Simulation summary

gray As (R-3m), -2.4% biaxial strain in the (0001) plane by B3PW91 → calculated electronic band gap 0.0 eV [lab value: unstrained As (amorphous): band gap = 1.18 eV (300 K)]
TlCu3Se2 (C2/m), (001) in-plane biaxial strain of +1.5% by r2SCAN50 → calculated electronic band gap 3.5 eV